DFT results

r2SCAN+rVV10 run on AcIn4 in No. 74 finished: formation energy = -0.45 eV per atom
DFT (r2SCAN) run on ZrTiW4 in F-43m, (311) surface finished: surface energy per unit area = 3.09 J m-2
r2SCAN+rVV10 run on Ga4Sb3P in P-43m finished: magnetization M = 0.00 Bohr magnetons per atom
r2SCAN+rVV10 run on spinel CuIr2S4 finished: spin polarization of the current (negative for minority spin) = 0.00 %, rms group velocity of electrons at the Fermi energy = 2.59 10⁵ m/s, lowest intraband plasma frequency over all polarization directions = 2.31 eV, resistivity × mean free path (ρλ) = 24.6 10⁻¹⁶ Ω m², resistivity–mean free path product along the most favorable axis = 24.6 10⁻¹⁶ Ω m², resistivity × electron MFP, worst axis = 24.6 10⁻¹⁶ Ω m²
hybrid DFT (HSE06) run on Sr2Hf7O16 in No. 148 finished: computed smallest direct gap = 6.35 eV, computed Eg^SOC = 6.16 eV
Meep, on r2SCAN+U with the gap of HSE06 run on MgV13O18 in No. 1 finished: 193 nm extinction ratio as a wire-grid polarizer = 15.2 dB, 193 nm transmittance as a wire-grid polarizer = 44 %
DFT (r2SCAN) run on CrTiVS4 in Cm finished: phonon mean free path at 50% cumulative lattice thermal conductivity at 300 K (BTE, r2SCAN) = 54.8 nm, four-phonon scattering fraction for heat-carrying modes at 300 K from the Boltzmann transport equation with r2SCAN = 5.7 %
DFT (r2SCAN) run on BaGeSi3O9 in No. 188 finished: formation energy = -2.87 eV per atom
strained cells' levels (r2SCAN, without spin-orbit coupling) run on Ag2ZnGeS4 in No. 7, temperature: 600, bands: hse06, carriers: electrons, doping: 19 finished: electron deformation potential = 5.4 eV
DFT (r2SCAN) run on La3SbN2 in No. 59 finished: phonon thermal conductivity κph in the direction where it is highest, from the Boltzmann equation with r2SCAN at 300 K = 3.73 W m⁻¹ K⁻¹
r2SCAN+rVV10 run on AgAsS(010) slab in No. 62 finished: surface energy per unit area = 0.53 J m-2
r2SCAN, of the electrons alone, at long wavelengths run on chalcopyrite GaAlAs2 in I-42d finished: birefringence Δn = 0.001, refr. index = 3.096